Simulation summary

clean monoclinic HfO2(-111) surface, ligand transfer O* + GeF4 → O-GeF3* + F*, which hands F to a top Hf atom (originally bonded to 6 O), 1.31 nm² slab cell / RPBE//r2SCAN+rVV10 (remark: not checked against measurements; a higher saddle may lie on the way; the saddle covers only a later part of the step) / activation barrier (from the adsorbed state) -0.35 eV / transition-state energy (relative to the separated reactants) -1.15 eV / overall barrier (largest rise from any state to a later one) 0.02 eV